Computed values

Formula, Symmetry, System, Theory, Result
TaSnS3Se, Pm, -, r2SCAN+D3(BJ), mean spacing of the layers 5.898 Å
TiSi2, -, "(100) film, about 7 Å thick", DFT (LDA), density of states within about 0.2 eV of the Fermi level 0.649 states/eV per atom